{"compound": "Ge1 Pd1 Ti1", "space_group": "P31m", "system": "titanium-site platinum, 1 in every 9 substituted", "method": "HSE06", "substitution energy [eV]": 1.47}